## Zn3CdGa2N2O4 (space group P1)
hybrid DFT (HSE06) results
volume: 12.5 Å³/atom

## RaGa2Br6 (space group R3), sheet, 4 layers
mTASK results
remark: doubtful
ionization energy: 7.18 eV

## anorpiment (As2S3) (space group P-1), Zn substituting for As (site 1 of 4), 1 in 16
PBEsol+D3(BJ) results
remark: doubtful: it includes the strain energy of another functional's geometry
substitutional energy: 0.58 eV

## Mo8C3P (space group P422, No. 89)
r2SCAN+rVV10 results
remark: doubtful: the cell and its end members may not have kept one structure
ΔE_mix vs. I4/mcm Mo2P and I4/mcm Mo2C: 53.17 meV per atom

## MoSi7C8 (space group I-4m2, No. 119), neutral v_C defect (next to 1 Mo and 3 Si), 32-atom cell
DFT (r2SCAN) results
average displacement of first-nearest-neighbor atoms away from the defect site: -0.115 angstrom
largest displacement magnitude among host-lattice atoms: 0.466 angstrom

## BaIrPtO6 (space group P312, No. 149), neutral Ba_i defect, 27-atom cell
BLYP results
remark: doubtful: the moment doesn't fit the electron count, so bands are partly filled on this k-mesh
M_tot per cell: 5.57 Bohr magnetons
maximum site-projected spin moment: 0.845 Bohr magnetons

## SrScAgSSe2 (space group Cmcm, No. 63)
r2SCAN+D3(BJ)-ATM results
hole effective mass mh* harmonically averaged over directions: 0.441 m_e

## YB6 (space group Pm-3m), Gd substituting for Y, 1 in 8
TM results
density of states N(E) averaged over approximately EF ± 0.4 eV: 0.165 states/eV per atom
electron spin polarization in an energy window around EF: -27.35 %
M_tot per cell: 6.89 Bohr magnetons
maximum site-projected spin moment: 6.647 Bohr magnetons

## CuMoO4-III
DFT (PBEsol) results
remark: not the ground state; doubtful
density of states N(E) averaged over approximately EF ± 0.4 eV: 0.229 states/eV per atom

## TaWO4 (100) surface (space group Pmn2_1, No. 31), 5.5 Å film
DFT (LDA) results
computed E_gap: 0.37 eV

## TaVPd6 (space group P4/mmm, No. 123), Hf_Ta defect, 1 in 4
DFT (PBEsol) results
substitutional energy: -1.66 eV

## Cu2Te2O5Cl2 (space group P-4, No. 81), Br_Cl defect, 1 in 8
WC results
remark: not the ground state
M_tot per cell: 6.002 Bohr magnetons
maximum site-projected spin moment: 0.555 Bohr magnetons

## Ag2GeS3 (space group Cmc21), B substituting for Ge, 1 in 6
DFT (r2SCAN) results
cell length a: 11.54 angstrom
length of lattice vector b: 7.034 angstrom
c: 6.363 angstrom
average distance from the impurity site to the 4 nearest atoms: 1.954 angstrom
relative change in volume per atom: -3.774 %

## GaAlSe3 (space group Cmc2_1, No. 36), two-dimensional crystal, 1 layer
evGW0@r2SCAN results
computed lowest direct bandgap: 3.781 eV

## Mg2ScZn (space group P4mm, No. 99), Al_Zn defect, 1 in 8
DFT (PBEsol) results
density of states N(E) averaged over approximately EF ± 0.4 eV: 0.678 states/eV per atom

## AsS2 (space group P2_1, No. 4), Si_S defect (site 1 of 8), 1 in 16
r2SCAN+D3(BJ) results
computed largest Eg near the Fermi energy: 0.814 eV
computed ε(lowest unoccupied) − ε(highest occupied): 0.814 eV